Ag3 Ba2 Ga1 In4 in P-4m2, tetragonal, neutral vacant Ag site (4-fold site), 30-atom cell by N12 -> density of states within about 0.4 eV of the Fermi energy 0.566 states/eV per atom
C3 P1 Zr4 in R-3m, rhombohedral, (11-20) slab, 6.7 Å film by r2SCAN -> average nearest-neighbor distance 2.226 Å, film thickness (nucleus to nucleus) 5.984 Å, shortest nearest-neighbor distance 2.130 Å
Cu1 Ni5 Te8 in I-4m2, tetragonal, neutral vacant Ni site (4-fold site), 28-atom cell by r2SCAN -> density of states within about 0.4 eV of the Fermi energy 0.584 states/eV per atom
Cr1 Cu2 S4 in I-42m, tetragonal, 2D form, 1 layer by r2SCAN+rVV10 -> ionisation energy 5.6 eV